In-Ga-Zn oxide (amorphous, 2:1:2 metal atomic ratio), O atom (bonded to 1 In and 2 Zn; 3.56 Å from the defect) at an O vacancy (charge 0; the missing O was bonded to 2 In and 2 Zn; nearest metals In at 2.0 Å, In at 2.2 Å, Zn at 2.6 Å, Zn at 3.1 Å and In at 3.7 Å)
functional: DFT (r2SCAN)
remark: not checked against measurements; a learned potential made the glass; it may ionize in a larger cell; with the core hole its sign may differ
initial-state O 1s binding-energy shift (relative to its element's mean in the defect-free film): -0.03 eV
initial-state O 1s binding-energy shift (relative to the same atom without the defect): 0.08 eV

low-density amorphous InGaZnO4 (5.24 g/cm³), O atom (bonded to 2 In and 1 Ga; 3.32 Å from the defect) at an O vacancy holding two H (charge +2; as one H on metal and a hydroxyl; the missing O was bonded to 2 In and 2 Zn; nearest metals Zn at 1.9 Å, Zn at 2.0 Å, In at 2.3 Å, In at 2.7 Å and Ga at 3.5 Å)
functional: DFT (r2SCAN)
remark: not checked against measurements; a learned potential made the glass; without the cell's charged background, about 0.2 eV higher per unit of positive charge; with the core hole its sign may differ
initial-state O 1s binding-energy shift (relative to its element's mean in the defect-free film): -0.15 eV
initial-state O 1s binding-energy shift (relative to the same atom without the defect): -0.18 eV

amorphous Ga-Zn-O with Ga:Zn = 5:1, O atom (bonded to 3 Ga and 1 Zn; 2.75 Å from the defect) at an O vacancy (charge 0; the missing O was bonded to 2 Ga and 2 Zn; nearest metals Ga at 1.5 Å, Ga at 1.7 Å, Zn at 2.5 Å, Zn at 2.6 Å and Ga at 3.3 Å)
functional: DFT (r2SCAN)
remark: not checked against measurements; a learned potential made the glass; with the core hole its sign may differ
initial-state O 1s binding-energy shift (relative to its element's mean in the defect-free film): 0.74 eV
initial-state O 1s binding-energy shift (relative to the same atom without the defect): 0.01 eV

amorphous Ga-Zn-O with Ga:Zn = 2:1, O atom (bonded to 3 Ga; 2.93 Å from the defect) at an O vacancy (charge 0; the missing O was bonded to 2 Ga and 2 Zn; nearest metals Ga at 1.4 Å, Ga at 1.6 Å, Zn at 2.1 Å, Zn at 2.6 Å and Ga at 3.4 Å)
functional: DFT (r2SCAN)
remark: not checked against measurements; a learned potential made the glass; with the core hole its sign may differ
initial-state O 1s binding-energy shift (relative to its element's mean in the defect-free film): 0.25 eV
initial-state O 1s binding-energy shift (relative to the same atom without the defect): -0.17 eV

amorphous In-Ga-Zn oxide (In:Ga:Zn = 10:1:1), O atom (bonded to 3 In; 2.48 Å from the defect) at interstitial H (charge -1; as H on metal; nearest metals In at 2.0 Å, In at 2.0 Å, In at 2.5 Å, In at 3.0 Å and Zn at 3.1 Å)
functional: DFT (r2SCAN)
remark: not checked against measurements; a learned potential made the glass; usually not the lowest form at this charge; without the cell's charged background, about 0.2 eV higher per unit of positive charge; with the core hole its sign may differ
initial-state O 1s binding-energy shift (relative to its element's mean in the defect-free film): -0.32 eV
initial-state O 1s binding-energy shift (relative to the same atom without the defect): -0.34 eV

In-Ga-Zn oxide (amorphous, 2:1:1 metal atomic ratio), O atom (bonded to 2 In, 1 Ga and 1 Zn; 2.83 Å from the defect) at interstitial H (charge -1; as H on metal; nearest metals In at 1.8 Å, Ga at 2.6 Å, Zn at 2.7 Å, Zn at 2.7 Å and In at 2.7 Å)
functional: DFT (r2SCAN)
remark: not checked against measurements; a learned potential made the glass; usually not the lowest form at this charge; includes a lasting rearrangement of the glass; without the cell's charged background, about 0.2 eV higher per unit of positive charge; with the core hole its sign may differ
initial-state O 1s binding-energy shift (relative to its element's mean in the defect-free film): 0.00 eV
initial-state O 1s binding-energy shift (relative to the same atom without the defect): -0.14 eV

Ga2O3 (amorphous), O atom (bonded to 3 Ga; 2.84 Å from the defect) at an O vacancy (charge +2; the missing O was bonded to 3 Ga; nearest metals Ga at 2.1 Å, Ga at 2.1 Å, Ga at 2.3 Å, Ga at 2.7 Å and Ga at 3.1 Å)
functional: DFT (r2SCAN)
remark: not checked against measurements; a learned potential made the glass; without the cell's charged background, about 0.2 eV higher per unit of positive charge; with the core hole its sign may differ
initial-state O 1s binding-energy shift (relative to its element's mean in the defect-free film): 0.37 eV
initial-state O 1s binding-energy shift (relative to the same atom without the defect): 0.46 eV

amorphous In-Zn-O with In:Zn = 2:1, O atom (bonded to 2 In and 1 Zn; to 3 In and 1 Zn without the defect; 3.00 Å from the defect) at an O vacancy holding one H (charge +1; as H on metal; the missing O was bonded to 3 In and 1 Zn; nearest metals Zn at 1.8 Å, In at 2.1 Å, In at 2.3 Å, In at 2.6 Å and In at 3.4 Å)
functional: DFT (r2SCAN)
remark: not checked against measurements; a learned potential made the glass; without the cell's charged background, about 0.2 eV higher per unit of positive charge; with the core hole its sign may differ
initial-state O 1s binding-energy shift (relative to its element's mean in the defect-free film): -0.35 eV
initial-state O 1s binding-energy shift (relative to the same atom without the defect): -0.11 eV

amorphous In-Ga oxide (In:Ga = 3:1), O atom (bonded to 3 In; 3.92 Å from the defect) at interstitial H (charge +1; as a hydroxyl; nearest metals In at 2.4 Å, Ga at 2.7 Å, In at 2.7 Å, In at 2.8 Å and In at 2.9 Å)
functional: DFT (r2SCAN)
remark: not checked against measurements; a learned potential made the glass; without the cell's charged background, about 0.2 eV higher per unit of positive charge; with the core hole its sign may differ
initial-state O 1s binding-energy shift (relative to its element's mean in the defect-free film): -0.14 eV
initial-state O 1s binding-energy shift (relative to the same atom without the defect): 0.16 eV

amorphous In-Zn-O with In:Zn = 5:1, O atom (bonded to 4 In; 3.63 Å from the defect) at interstitial H (charge -1; as H on metal; nearest metals In at 2.0 Å, In at 2.0 Å, In at 2.7 Å, In at 3.1 Å and In at 3.2 Å)
functional: DFT (r2SCAN)
remark: not checked against measurements; a learned potential made the glass; usually not the lowest form at this charge; includes a lasting rearrangement of the glass; without the cell's charged background, about 0.2 eV higher per unit of positive charge; with the core hole its sign may differ
initial-state O 1s binding-energy shift (relative to its element's mean in the defect-free film): 0.20 eV
initial-state O 1s binding-energy shift (relative to the same atom without the defect): -0.05 eV

amorphous In-Zn-O with In:Zn = 1:3, O atom (bonded to 4 Zn; 3.55 Å from the defect) at an O vacancy holding one H (charge +1; as H on metal; the missing O was bonded to 1 In and 3 Zn; nearest metals Zn at 1.9 Å, Zn at 2.0 Å, In at 2.3 Å, Zn at 2.4 Å and Zn at 3.1 Å)
functional: DFT (r2SCAN)
remark: not checked against measurements; a learned potential made the glass; without the cell's charged background, about 0.2 eV higher per unit of positive charge; with the core hole its sign may differ
initial-state O 1s binding-energy shift (relative to its element's mean in the defect-free film): 0.23 eV
initial-state O 1s binding-energy shift (relative to the same atom without the defect): 0.13 eV

amorphous In-Ga-O with In:Ga = 1:2, O atom (bonded to 2 In and 1 Ga; 2.55 Å from the defect) at interstitial H (charge -1; as H on metal; nearest metals Ga at 1.5 Å, Ga at 2.1 Å, In at 2.8 Å, Ga at 2.8 Å and In at 2.9 Å)
functional: DFT (r2SCAN)
remark: not checked against measurements; a learned potential made the glass; usually not the lowest form at this charge; without the cell's charged background, about 0.2 eV higher per unit of positive charge; with the core hole its sign may differ
initial-state O 1s binding-energy shift (relative to its element's mean in the defect-free film): -0.34 eV
initial-state O 1s binding-energy shift (relative to the same atom without the defect): -0.32 eV

In-Ga-Zn oxide (amorphous, 1:1:4 metal atomic ratio), O atom (bonded to 1 Ga and 2 Zn; 2.92 Å from the defect) at interstitial H (charge -1; as H on metal; nearest metals Zn at 1.7 Å, In at 1.8 Å, Zn at 2.6 Å, Ga at 3.2 Å and Zn at 3.2 Å)
functional: DFT (r2SCAN)
remark: not checked against measurements; a learned potential made the glass; usually not the lowest form at this charge; without the cell's charged background, about 0.2 eV higher per unit of positive charge; with the core hole its sign may differ
initial-state O 1s binding-energy shift (relative to its element's mean in the defect-free film): -0.42 eV
initial-state O 1s binding-energy shift (relative to the same atom without the defect): 0.05 eV

In-Ga-Zn oxide (amorphous, 4:1:1 metal atomic ratio), O atom (bonded to 2 In, 1 Ga and 1 Zn; 2.83 Å from the defect) at interstitial H (charge -1; as a hydroxyl; nearest metals Zn at 2.3 Å, In at 2.5 Å, In at 2.6 Å, In at 2.6 Å and In at 2.8 Å)
functional: DFT (r2SCAN)
remark: not checked against measurements; a learned potential made the glass; it may ionize in a larger cell; metals trap two of the electrons, and in HSE06 such forms are almost never as stable as charge +1; without the cell's charged background, about 0.2 eV higher per unit of positive charge; with the core hole its sign may differ
initial-state O 1s binding-energy shift (relative to its element's mean in the defect-free film): -0.06 eV
initial-state O 1s binding-energy shift (relative to the same atom without the defect): -0.20 eV

In-Ga-Zn oxide (amorphous, 1:3:6 metal atomic ratio), O atom (of a hydroxyl; neighbours Zn at 1.92 Å (which has 4 O), Zn at 2.05 Å (3 O); H at 0.982 Å; 0.98 Å from the defect) at interstitial H (charge -1; as a hydroxyl; nearest metals Zn at 2.5 Å, Zn at 2.5 Å, Zn at 2.6 Å, Zn at 2.8 Å and Zn at 3.0 Å)
functional: DFT (r2SCAN)
remark: not checked against measurements; a learned potential made the glass; it may ionize in a larger cell; metals trap two of the electrons, and in HSE06 such forms are almost never as stable as charge +1; without the cell's charged background, about 0.2 eV higher per unit of positive charge; with the core hole its sign may differ
initial-state O 1s binding-energy shift (relative to its element's mean in the defect-free film): -0.36 eV
initial-state O 1s binding-energy shift (relative to the same atom without the defect): 0.13 eV

In-Ga-Zn oxide (amorphous, 5:1:3 metal atomic ratio), O atom (bonded to 1 In, 1 Ga and 2 Zn; 3.85 Å from the defect) at interstitial H (charge -1; as H on metal; nearest metals In at 2.0 Å, In at 2.1 Å, In at 2.3 Å, Zn at 2.8 Å and Ga at 3.4 Å)
functional: DFT (r2SCAN)
remark: not checked against measurements; a learned potential made the glass; usually not the lowest form at this charge; without the cell's charged background, about 0.2 eV higher per unit of positive charge; with the core hole its sign may differ
initial-state O 1s binding-energy shift (relative to its element's mean in the defect-free film): -0.09 eV
initial-state O 1s binding-energy shift (relative to the same atom without the defect): -0.01 eV

In-Ga-Zn oxide (amorphous, 2:3:1 metal atomic ratio), O atom (bonded to 1 In, 1 Ga and 1 Zn; 3.34 Å from the defect) at interstitial H (charge -1; as a hydroxyl; nearest metals Ga at 2.5 Å, In at 2.5 Å, Ga at 2.6 Å, Ga at 3.0 Å and Ga at 3.0 Å)
functional: DFT (r2SCAN)
remark: not checked against measurements; a learned potential made the glass; it may ionize in a larger cell; metals trap two of the electrons, and in HSE06 such forms are almost never as stable as charge +1; without the cell's charged background, about 0.2 eV higher per unit of positive charge; with the core hole its sign may differ
initial-state O 1s binding-energy shift (relative to its element's mean in the defect-free film): -0.55 eV
initial-state O 1s binding-energy shift (relative to the same atom without the defect): -0.04 eV

In-Ga-Zn oxide (amorphous, 3:1:1 metal atomic ratio), O atom (bonded to 3 In and 1 Ga; 3.45 Å from the defect) at an O vacancy (charge 0; the missing O was bonded to 2 In and 2 Zn; nearest metals In at 1.8 Å, Zn at 2.0 Å, Zn at 2.1 Å, In at 2.4 Å and Zn at 3.2 Å)
functional: DFT (r2SCAN)
remark: not checked against measurements; a learned potential made the glass; with the core hole its sign may differ
initial-state O 1s binding-energy shift (relative to its element's mean in the defect-free film): 0.00 eV
initial-state O 1s binding-energy shift (relative to the same atom without the defect): 0.14 eV

In-Ga-Zn oxide (amorphous, 4:2:3 metal atomic ratio), O atom (bonded to 1 In and 3 Zn; 3.49 Å from the defect) at interstitial H (charge +1; as a hydroxyl; nearest metals Ga at 2.3 Å, Zn at 2.4 Å, Ga at 2.8 Å, In at 3.1 Å and Zn at 3.2 Å)
functional: DFT (r2SCAN)
remark: not checked against measurements; a learned potential made the glass; without the cell's charged background, about 0.2 eV higher per unit of positive charge; with the core hole its sign may differ
initial-state O 1s binding-energy shift (relative to its element's mean in the defect-free film): 0.44 eV
initial-state O 1s binding-energy shift (relative to the same atom without the defect): -0.03 eV

In-Ga-Zn oxide (amorphous, 5:1:6 metal atomic ratio), O atom (bonded to 3 In and 1 Zn; 3.32 Å from the defect) at interstitial H (charge -1; as H on metal; nearest metals In at 1.9 Å, Zn at 1.9 Å, Zn at 2.4 Å, In at 2.5 Å and Ga at 3.2 Å)
functional: DFT (r2SCAN)
remark: not checked against measurements; a learned potential made the glass; usually not the lowest form at this charge; without the cell's charged background, about 0.2 eV higher per unit of positive charge; with the core hole its sign may differ
initial-state O 1s binding-energy shift (relative to its element's mean in the defect-free film): -0.27 eV
initial-state O 1s binding-energy shift (relative to the same atom without the defect): -0.13 eV

In-Ga-Zn oxide (amorphous, 1:1:2 metal atomic ratio), O atom (neighbours Ga at 1.81 Å (which has 4 O), Zn at 2.04 Å (4 O), Zn at 2.14 Å (4 O), In at 2.15 Å (6 O); 2.49 Å from the defect) at interstitial H (charge -1; as H on metal; nearest metals Zn at 1.7 Å, Zn at 1.7 Å, Ga at 2.5 Å, Zn at 3.0 Å and Ga at 3.2 Å)
functional: DFT (r2SCAN)
remark: not checked against measurements; a learned potential made the glass; usually not the lowest form at this charge; without the cell's charged background, about 0.2 eV higher per unit of positive charge; with the core hole its sign may differ
initial-state O 1s binding-energy shift (relative to its element's mean in the defect-free film): -0.16 eV
initial-state O 1s binding-energy shift (relative to the same atom without the defect): -0.54 eV

amorphous In-Ga oxide (In:Ga = 1:5), O atom (bonded to 2 In and 1 Ga; 3.16 Å from the defect) at an O vacancy (charge +2; the missing O was bonded to 2 In and 2 Ga; nearest metals Ga at 2.0 Å, In at 2.4 Å, In at 3.0 Å, Ga at 3.1 Å and In at 3.3 Å)
functional: DFT (r2SCAN)
remark: not checked against measurements; a learned potential made the glass; includes a lasting rearrangement of the glass; without the cell's charged background, about 0.2 eV higher per unit of positive charge; with the core hole its sign may differ
initial-state O 1s binding-energy shift (relative to its element's mean in the defect-free film): -0.27 eV
initial-state O 1s binding-energy shift (relative to the same atom without the defect): 0.38 eV

amorphous In-Ga-O with In:Ga = 2:1, O atom (bonded to 3 In and 1 Ga; 3.76 Å from the defect) at an O vacancy (charge +2; the missing O was bonded to 1 In and 2 Ga; nearest metals Ga at 2.1 Å, In at 2.4 Å, Ga at 2.6 Å, In at 3.3 Å and In at 3.3 Å)
functional: DFT (r2SCAN)
remark: not checked against measurements; a learned potential made the glass; without the cell's charged background, about 0.2 eV higher per unit of positive charge; with the core hole its sign may differ
initial-state O 1s binding-energy shift (relative to its element's mean in the defect-free film): 0.50 eV
initial-state O 1s binding-energy shift (relative to the same atom without the defect): 0.01 eV

In2O3 (amorphous), O atom (neighbours In at 2.08 Å (which has 5 O), In at 2.12 Å (6 O), In at 2.14 Å (6 O)), defect-free, quenched sample 2
functional: DFT (r2SCAN)
remark: not checked against measurements; a learned potential made the glass
initial-state O 1s binding-energy shift (relative to its element's mean in the defect-free film): 0.03 eV